First-principles data

Crystal; Method; lg(k_fwd/s⁻¹) at 200 °C; lg(k_fwd/s⁻¹) at 300 °C; lg(k_fwd/s⁻¹) at 400 °C; log₁₀(k_−1/s⁻¹), reverse step, per site with θ = 1 for each reacting adsorbate, T = 300 °C
loss of one H atom from adsorbed CH₃N to the Mo(110) surface, leaving CH₂N* and H*; harmonic transition-state theory on RPBE//rev-vdW-DF2; 7.2; 8.1; 8.7; 7.3
SiI₂CH₃(ads) → CH₃(ads) + SiI₂(ads) on PtSi(011) with Si termination, axes b < a < c; harmonic transition-state theory on RPBE//rev-vdW-DF2; -2.8; -0.1; 1.9; -1.4